DFT results

r²SCAN+rVV10 run on β-Si3N4(0001) with 6.0 NH2 and 6.0 NH per nm², surface N atom (bonded to 2 H, and to O of the adsorbate; accepting an H bond from N; 0.6 Å above the adsorbate-free surface's top heavy atom) beside reacted atomic O (turned into H2NO (with NH2 from the slab, on Si)), coverage 0.67 per nm² (remark: other products may be lower) finished: N-H bond distance = 1.02 angstrom, surface–adsorbate N–O bond length = 1.44 angstrom, H···A hydrogen-bond length (accepted from N) = 1.98 angstrom